Computed values

With a mean-field microkinetic model on optB88-vdW//rev-vdW-DF2 (worse than guessing on published processes), we obtain for thermal ALD of HfSi on Si-terminated HfSi(210) (axes b < c < a) from HfCp2Cl2, then Si3H8 (doses: 10 Pa for 2 s then 100 Pa for 10 s, with 5 s purges) (remark: this model missed its lab check; the model has no sink for the precursor's carbon, so any that stays limits growth; no growth of HfSi, with solid SiC favoured; that may be false, as this functional puts deposition too far uphill) a net Hf growth per cycle (100 °C) of 0.00 atoms/nm², a net Si growth per cycle (100 °C) of 0.00 atoms/nm², a net Hf growth per cycle (200 °C) of 0.00 atoms/nm², a net Si growth per cycle (200 °C) of 0.00 atoms/nm², a net Hf growth per cycle (300 °C) of 0.00 atoms/nm² and a net Si growth per cycle (300 °C) of 0.00 atoms/nm².